First-principles data

r2SCAN meta-GGA predicts that HfZrO4 (I41md) (at 600 K) has a κ$_{L}$ of 7.1 W m-1 K-1, an isotopically pure lattice thermal conductivity of 7.2 W m-1 K-1, a lattice thermal conductivity including grain-boundary scattering (100 nm grains) of 5.3 W m-1 K-1, a lattice component of thermal diffusivity of 2.4 mm²/s, a volumetric specific heat at constant volume of 3.03 MJ/(m³ K) and a heat-capacity-weighted anharmonic phonon linewidth as a percentage of frequency of 4.1.
r2SCAN+rVV10 gives Bi1 Cs2 Sb1 Sr2 (P4mm) (temp. 300 K) a phononic part of the thermal conductivity for heat flow along the crystallographic a axis of 1.0 W m-1 K-1, a b-direction phonon thermal conductivity k$_{ph}$ of 1.0 W m-1 K-1 and a κ$_{L}$,c of 0.59 W m-1 K-1.